Calculated properties

tetragonal (P42/nmc) Hf0.5Zr0.5O2 co-doped with Y on 3.12% and Ga on 3.12% of the cation sites, with compensating vacancies on 1.56% of the O sites, cell and ions relaxed to zero stress, single Hf15Zr15YGaO63 SQS cell by r2SCAN+rVV10 → effective coordination number of yttrium 7.6, mean interatomic distance from Y to its bonded neighbors 2.319 angstrom, effective coordination number of hafnium 6.4, mean interatomic distance from Hf to its bonded neighbors 2.127 angstrom, effective coordination number of zirconium 6.6, mean interatomic distance from Zr to its bonded neighbors 2.147 angstrom